Computed values

- C on N's site with added H near the interface of Si3N4 on the polar faces of GaN, distance from interface 1 1.4 Å, within GaN, (0001) Ga-face in contact with Si3N4: r²SCAN (remark: one site in one model; its depth differs with its charge; not checked against measurements) binding energy (positive if bound) relative to a free H atom (charge 0 before and after) 4.21 eV, binding energy (positive if bound) relative to a free H atom (Fermi level at the VBM of GaN) 4.21 eV, binding energy (positive if bound) relative to a free H atom (Fermi level at mid-gap of GaN) 3.66 eV, binding energy (positive if bound) relative to a free H atom (Fermi level at the CBM of GaN) 2.48 eV
- V_O with added H near the a-La2O3/a-SiO2 interface, within non-crystalline La2O3, 0.5 Å from interface no. 1: HISS (remark: one site in one model; the defect moves or rebonds away from this site; a lower state of another sort isn't counted; a lower structure may be missing; the passivant doesn't stay bonded at the defect; a nearby site is lower; includes a wider rearrangement of the stack; an unsure charge correction; not checked against measurements) binding energy (positive if bound) relative to a free H atom (Fermi level at the VBM of amorphous La2O3) 6.19 eV
- Si(100)-(2×1), with one NH2 and one H on each dimer, and every NH2 on the same side of the row, etch step (*Si)2(*SiH)Si(NH2) + HBr(g) → (*Si)2(*SiH)SiBr + NH3(g) (HBr replacing NH2), 1.18 nm² cell: transition-state theory on rev-vdW-DF2//r²SCAN+rVV10 (remark: r2SCAN+rVV10 missed its lab check on barriers; a higher saddle may lie on the way; a lower path may exist; the saddle covers only a later part of the step) log10 of the rate constant of crossing the barrier in s⁻¹ (from the adsorbed state, 25 °C) 5.3, log10 of the rate constant of crossing the barrier in s⁻¹ (from the adsorbed state, 250 °C) 8.9, log10 of the rate constant of crossing the barrier in s⁻¹ (from the adsorbed state, 600 °C) 10.9
- acetic acid adsorbed on GaN(0001), with three Cl for every four top Ga atoms, coverage 0.95 per nm², intact: r²SCAN+rVV10 (remark: not checked against measurements; the slab has an unscreened polarization field; a bond of the surface opens) adsorption energy (negative if bound) -0.83 eV
- α-Ga2O3 (R-3c) with Ce at 3.12% of the Ga positions and a dopant density of 1.3 × 10²¹ /cm³, neutral dopants in a periodic supercell, undoped r2SCAN lattice parameters, without SOC: HSE06 on r²SCAN geometries (remark: not checked against measurements; the valence band edge is ill-defined) computed mean energy of the second-lowest majority-spin impurity band in the gap (above the valence band edge) 3.71 eV, computed bottom of the second-lowest majority-spin impurity band in the gap (above the valence band edge) 3.71 eV, computed top of the second-lowest majority-spin impurity band in the gap (above the valence band edge) 3.71 eV, filling of the second-lowest majority-spin impurity band in the gap 100 %, share on Ce of the second-lowest majority-spin impurity band in the gap 98 %, share on Ce's neighbors of the second-lowest majority-spin impurity band in the gap 1 %
- wurtzite AlN, yttrium substituting for aluminum next to a hydrogen interstitial, charge 0, spin 1/2, about Cs symmetry, nucleus: N with 4 Al at 1.89 to 1.93 Å and 1 H at 2.04 Å, 2.04 Å from the atom with the most spin, mean of 2 alike: DD-PBE0 on HSE06 geometries (remark: this charge is never the stable one) isotropic ¹⁴N hyperfine coupling a 16.1 MHz, axial ¹⁴N hyperfine coupling b (A∥ = a + 2b) 4.71 MHz, quadrupole coupling eQVzz/h of ¹⁴N 0.31 MHz, net spin on the atom (in its Voronoi cell) 0.086 electrons
- indium gallium oxide (amorphous, 3 In per 1 Ga), O atom (neighbours In at 2.10 Å (which has 5 O), In at 2.13 Å (4 O), In at 2.19 Å (6 O), In at 2.27 Å (7 O); 2.68 Å from the defect) at an O vacancy holding one H (charge +1; as H on metal; the missing O was bonded to 4 In; nearest metals In at 1.9 Å, In at 2.3 Å, In at 2.6 Å, In at 2.8 Å and In at 3.3 Å): LAK ΔSCF on r²SCAN geometries (remark: not checked against measurements; a learned potential made the glass; without the cell's charged background, about 0.2 eV higher per unit of positive charge) core-level O 1s binding-energy shift (relative to its element's mean in the defect-free film) 0.52 eV
- W(110), with half a layer of O in threefold hollows (2×1), Hf atom (in Cl3Hf; bonded to 3 Cl, and to 2 O of the surface) of reacted HfCl4 (split into Cl3Hf (on O and W) and Cl (on W)), coverage 0.88 per nm²: PBEsol ΔSCF on r²SCAN+rVV10 geometries (remark: not checked against measurements; other products may be lower; less sure for a transition metal in a compound) core-level Hf 4f7/2 binding-energy shift (relative to Hf bonded to 4 Cl in gaseous HfCl4, after adding the adsorbate-free surface's work function) -2.50 eV